Calculated properties

| Compound | Space group | Theory | Result |
|---|---|---|---|
| K3LaO6 | P213 | HSEsol | net magnetic moment μ 0.0 μ_B/atom |
| SnCaTe2 | I41/amd | r²SCAN+rVV10 | net magnetic moment μ 0.0 μ_B/atom |
| Be3Zn2Si5N10 | I-4 | r²SCAN, harmonic | softest optical mode frequency at the Γ point (r2SCAN, negative for an unstable mode) 167 cm-1; max. phonon frequency at q = 0 (r2SCAN, without NAC) 960 cm-1; DFT (r2SCAN) frequency of the lowest-lying period-doubling lattice mode (imaginary taken as negative) 125 cm-1; most negative vibrational frequency with the r2SCAN meta-GGA (0 if all frequencies are real) 0 cm-1; highest lattice vibrational frequency from the r2SCAN meta-GGA 1056 cm-1; mean phonon wavenumber at the r²SCAN level 572 cm-1 |
| Sc2Mg2Ru | I4/mmm | r²SCAN+rVV10 | calculated energy gap 0.0 eV |
| Zr2Co3Al | P63/mmc | r²SCAN | compression modulus 134 GPa |
| GaPt2 | Fm-3m | r²SCAN | ρ 15.51 g cm⁻³; ΔE vs. competing phases 14 meV per atom; crystal binding energy relative to isolated atoms 5.28 eV per atom; total DOS at the Fermi energy 0.34 per eV per atom |
| AcAsS | P4mm | HSE06 | calculated Eg (direct) 0.60 eV; calculated band gap including spin-orbit coupling 0.54 eV |
| Mg4Bi2O9 | P-3c1 | HSE06 | calculated energy gap 2.9 eV |